First-principles data

| formula | symmetry | system | functional | εzz (z normal to the (101̄0) plane) [%] |
|---|---|---|---|---|
| Ga₅P₂As₂Sb | R3m, No. 160 | +0.5% biaxial strain parallel to (101̄0) | r²SCAN | -0.273 |